## RuVAs [Pnma, No. 62]
r²SCAN results
average Bader volume of V: 10.8 Å³
average Bader volume of Ru: 16.7 Å³
average Bader volume of As: 16.2 Å³

## Nb2Rh5Si [Pbam]
r²SCAN results
average Bader volume of Nb: 12.0 Å³
average Bader volume of Rh: 16.0 Å³
average Bader volume of Si: 11.1 Å³

## Tl3BiPu2Te6 [C2/m]
r2SCAN+rVV10 results
average Bader volume of Tl: 32.2 Å³
average Bader volume of Bi: 26.8 Å³
average Bader volume of Pu: 23.7 Å³
average Bader volume of Te: 42.3 Å³

## Ni$_{4}$GeP [Pnma, No. 62]
r²SCAN results
average Bader volume of Ni: 10.6 Å³
average Bader volume of Ge: 13.7 Å³
average Bader volume of P: 12.3 Å³

## In$_{3}$Pd$_{4}$Y$_{2}$ [Cmce, No. 64]
r²SCAN results
average Bader volume of Y: 16.5 Å³
average Bader volume of Pd: 22.4 Å³
average Bader volume of In: 20.1 Å³

## Ir$_{2}$NiMn [I-4m2, No. 119]
r²SCAN results
average Bader volume of Mn: 9.2 Å³
average Bader volume of Ni: 10.3 Å³
average Bader volume of Ir: 16.3 Å³

## Sr3Mg4In4 [Immm]
r²SCAN results
average Bader volume of Sr: 22.2 Å³
average Bader volume of Mg: 11.0 Å³
average Bader volume of In: 52.9 Å³

## Al$_{3}$Ni$_{12}$Co [P4/mmm, No. 123]
r²SCAN results
average Bader volume of Co: 10.3 Å³
average Bader volume of Ni: 12.4 Å³
average Bader volume of Al: 5.0 Å³

## Al$_{3}$ZnLa$_{4}$ [P4/mmm, No. 123]
r²SCAN results
average Bader volume of La: 25.5 Å³
average Bader volume of Zn: 27.0 Å³
average Bader volume of Al: 30.2 Å³

## Li2CoRh2O6 [C2/m]
r2SCAN+U results
average Bader volume of Li: 3.1 Å³
average Bader volume of Co: 7.2 Å³
average Bader volume of Rh: 11.3 Å³
average Bader volume of O: 11.9 Å³

## Rh$_{2}$BaSi$_{2}$ [P2$_{1}$/c, No. 14]
r²SCAN results
average Bader volume of Ba: 25.6 Å³
average Bader volume of Rh: 22.6 Å³
average Bader volume of Si: 15.8 Å³

## NbZr$_{3}$Te$_{8}$ [R-3m, No. 166]
r2SCAN+rVV10 results
average Bader volume of Zr: 14.9 Å³
average Bader volume of Nb: 16.0 Å³
average Bader volume of Te: 38.4 Å³

## FeB-type TiSi [Pnma, No. 62]
r²SCAN results
average Bader volume of Ti: 10.6 Å³
average Bader volume of Si: 18.9 Å³

## HgAg$_{2}$GeSe$_{3}$S [Cm, No. 8]
r2SCAN+rVV10 results
average Bader volume of Ag: 22.5 Å³
average Bader volume of Hg: 26.2 Å³
average Bader volume of Ge: 15.3 Å³
average Bader volume of Se: 29.1 Å³
average Bader volume of S: 25.7 Å³

## Sn$_{3}$InNi [C2/m, No. 12]
r²SCAN results
average Bader volume of Ni: 15.4 Å³
average Bader volume of In: 22.9 Å³
average Bader volume of Sn: 25.3 Å³

## YPTe [Pnma, No. 62]
r²SCAN results
average Bader volume of Y: 15.6 Å³
average Bader volume of P: 23.6 Å³
average Bader volume of Te: 35.6 Å³